Computed values

cubic yttria [Ia-3, cubic], oxygen vacancy, charge -1, spin 1/2, about C1 symmetry, nucleus: Y with 6 O at 2.24 to 2.38 Å, 3.9 Å from the atom with the most spin
functional: r2SCAN on HSE06 geometries
remark: hardly checked against measurements for such a metal; the orbital term is left out, and may be large; the isotropic part lacks core polarization
⁸⁹Y Fermi contact coupling a_iso: -8.32 MHz
Y-89 axial HFCC b (A∥ = a_iso + 2b): -1.88 MHz